At the PBE0-D3(BJ)/SMD//B3LYP-D4 with no outer waters level, the aqueous conversion of [SbBr(OH)2(H2O)] (seesaw, singlet) to [SbBr(OH)2] (trigonal pyramidal, singlet) (balanced by liquid water) (remark: not checked against measurements) shows a standard Gibbs energy change at 25 °C of -7.3 kJ/mol.